Simulation summary

Formula & Space group & Case & Theory & Surface energy [J/m2] \\
\hline
Ca1 Ir3 Ti2(110) surface & P4/mmm & 8.6 Å thick film & DFT (r2SCAN) & 1.8 \\
Pb3 Se4 Sn2 Te1(112̄0) surface & R3m & 6.5 Å thick film & PET-MAD-S 1.6 (machine-learned potential) & 0.5 \\